DFT results

- amorphous InGaZnO<sub>4</sub> generated with a cooling rate of 270 K/ps, In atom (bonded to 5 O; 3.57 Å from the defect) at interstitial H (charge +1; as a hydroxyl; nearest metals Zn at 2.6 Å, In at 2.6 Å, In at 2.7 Å, Ga at 3.4 Å and Ga at 3.4 Å): DFT (r2SCAN) (remark: not checked against measurements; a learned potential made the glass; without the cell's charged background, about 0.2 eV higher per unit of positive charge; with the core hole its sign may differ) In 1s binding energy shift without final-state effects, relative to the In average in the defect-free film 0.45 eV, initial-state In 1s core-level binding energy shift relative to the same atom in the defect-free structure -0.05 eV